Computed values

- ScOI (Pmmn): HSE06 theoretical electronic band gap 3.14 eV
- Rb₂Li₂Mg₃H₃F₇ (I4mm): r2SCAN+rVV10 theoretical electronic band gap 6.63 eV
- Na₂InGaSn₄ (P2₁): HSE06 theoretical electronic band gap 0.31 eV
- SnGe₂Te₃ (Cm): HSE06 theoretical electronic band gap 0.67 eV
- Al₇O₃N₅ (R3m): DD-RSH-CAM theoretical electronic band gap 4.71 eV
- TlMg2SbO6 (R3): evGW0 theoretical electronic band gap 3.49 eV
- Na2ZnSnO4 (I-4): HSE06 theoretical electronic band gap 3.20 eV
- Sc(C₂H₃O₃N₂)(OH)F (P2₁): HSE06 theoretical electronic band gap 6.09 eV